SnO in P4/nmm, cleavage on the (001) plane, litharge structure, cut between atomic planes 2.48 Å apart, with Sn outermost on both sides / r²SCAN+rVV10 / traction at a rigid opening displacement of 0.15 Å 1.04 GPa / traction at a rigid opening displacement of 0.3 Å 1.68 GPa / traction at a rigid opening displacement of 0.45 Å 1.99 GPa / traction at a rigid opening displacement of 0.6 Å 2.08 GPa / traction at a rigid opening displacement of 0.8 Å 2.13 GPa / traction at a rigid opening displacement of 1.05 Å 1.91 GPa
Ru in P63/mmc, cleavage through a sheet of Zr on Ru sites in the (0001) plane, 3.95 Zr per nm² or 1 per 4 primitive cells of the plane, neutral cell, cut between atomic planes 2.13 Å apart / r2SCAN / traction at a rigid opening displacement of 0.25 Å 27.9 GPa / traction at a rigid opening displacement of 0.45 Å 34.6 GPa / traction at a rigid opening displacement of 0.57 Å 35.4 GPa / traction at a rigid opening displacement of 0.65 Å 35.2 GPa / traction at a rigid opening displacement of 0.9 Å 31.7 GPa / traction at a rigid opening displacement of 1.4 Å 20.8 GPa